Pb3O2(OH)2 in R3c, rhombohedral, (11-20) facet
functional: band alignment (HSE06, as a correction to r2SCAN+rVV10)
barrier height min(Φ_e, Φ_h) from GaAs at the HSE06 level: 0.06 eV
E_v(GaAs) − E_v (HSE06, lowest-energy facet): 0.06 eV
HSE06 conduction band offset relative to GaAs for the most stable surface: 1.45 eV